First-principles data

Calculations on HfTi3Se8 (P-3m1) with DFT (LDA) (remark: doubtful: it includes the strain energy of another functional's geometry) yield an energy of mixing from HfSe2 and TiSe2 in the P-3m1 structure of 13.37 meV/atom.